{"compound": "the reaction HF* → F* + H* on Si-terminated tetragonal WSi2(112) precovered with 16.9 F per nm²", "system": "1.24 nm² cell", "method": "RPBE//rev-vdW-DF2", "remark": "the surface itself rearranges; the layer has a lower arrangement that the search missed; may include a further rebuilding of the surface", "energy barrier for the surface reaction from the adsorbed initial state [eV]": 1.45}
{"compound": "splitting of Ge(OH)F2-OSiH3 (model cluster for the oxide of SiGe) at its Ge–O bond with HF2⁻ as the etchant in aqueous medium", "system": "with 3 extra explicit water molecules and 1 M etchant, via an associative route", "method": "ωB97M-V/SMD//B3LYP-D4", "remark": "this method missed its lab check; in ωB97M-V/SMD it lies below a neighboring minimum, so is no barrier from that side", "first transition-state free energy with respect to infinitely separated reactants (germanium–fluorine bond formation and hydrogen transfer, 25 °C) [kJ mol⁻¹]": 18.8, "G_rel of the 3rd TS (H transfer, T = 25 °C, zero at separated reactants) [kJ mol⁻¹]": -46.6}
{"compound": "a shorted capacitor of polar (Pca21) ZrO2 (001) between W(110) electrodes", "system": "8 cation planes thick, bcc W strained to fit the film, abrupt single-domain model, polarization counted from cubic fluorite, with 1/2 O added for each outermost cation at its top interface, polarized toward the top interface", "method": "LDA on r2SCAN+rVV10 geometries", "remark": "not checked against measurements; includes any change in the interface's reconstruction", "uncorrected change in energy on oxygen uptake by the stoichiometric interface, with O2 at 0 K as reference [eV per O added]": -4.52}
{"compound": "aqueous cleavage of the Si-Ge bond of SiH2-Ge on an edge of a ten-atom cage cut from silicon and capped with H, as on a (100) face, with Si elsewhere (a cluster model of SiGe) by HF", "system": "with 3 extra explicit water molecules and 1 M etchant, via an associative route", "method": "ωB97M-V/C-PCM//B3LYP-D4", "remark": "this method missed its lab check; rough, as its top isn't a saddle; ωB97M-V's barriers for Ge and SiGe are far above those from measured etch rates", "ΔG‡(25 °C, largest rise from reactants or any earlier minimum) [kJ mol⁻¹]": 112.1, "log10 of the Eyring rate constant per bond (s⁻¹) at 25 °C and 1 M etchant": -6.8}
{"compound": "aqueous [As(C2O4)(OH)4]⁻ ⇌ [AsO2(C2O4)(OH)]²⁻ + H2O + H⁺", "system": "ligand, in any protonation state: oxalate", "method": "ωB97M-V/C-PCM//B3LYP-D4 with no outer waters and a literature proton hydration energy", "remark": "the same calculation in ωB97M-V/SMD missed its lab check", "−log₁₀ Ka (T = 25 °C)": 14.9}
{"compound": "clean Mo(100) surface after addition of 5.1 Cl/nm²", "system": "recoil ejection of MoCl from the surface, outward normal recoil on the MoCl moiety as a whole, bridging ligands shared with neighbours included, surface coordination 9 Mo-Mo/1 Cl-Mo, Mo 2.12 Å down from the highest atom, 0.79 nm² surface cell, 0 K, 8.187 eV, one trajectory", "method": "r2SCAN molecular dynamics", "magnetization integrated over the atomic spheres of the MoCl at 176.04 fs [μB]": 3.92, "magnetization integrated over the atomic spheres of the MoCl at 229.62 fs [μB]": 4.02}
{"compound": "H-covered Si0.5Ge0.5(100)(2×1) (two H per dimer, one on each atom)", "system": "recoil ejection of Ge from the surface, surface-normal outward recoil, Er = 11.21 eV, Ge with 3 Ge-Ge / 1 Ge-Si bonds to the surface, 2.66 Å below the topmost atom, lateral cell 1.22 nm², 0 K, one trajectory", "method": "r2SCAN molecular dynamics", "height of the Ge atom above its initial position at 87.49 fs [Å]": 3.56, "height of the Ge atom above its initial position at 102.89 fs [Å]": 4.00, "height of the Ge atom above its initial position at 124.89 fs [Å]": 4.55, "height of the Ge atom above its initial position at 149.09 fs [Å]": 5.04, "height of the Ge atom above its initial position at 177.69 fs [Å]": 5.50, "height of the Ge atom above its initial position at 217.29 fs [Å]": 6.02}
{"compound": "HF-assisted water attack on SiH(SiH3)2–F (molecular model of halogen-etched silicon) with Si–F bond rupture in aqueous solution", "system": "with 3 extra water molecules treated explicitly, 1 mol L⁻¹ etchant, direct pathway involving no adduct", "method": "ωB97M-V/SMD//B3LYP-D4", "remark": "this method missed its lab check", "electronic energy of the post-reaction complex with respect to the separated reactants [kJ mol⁻¹]": -12.1}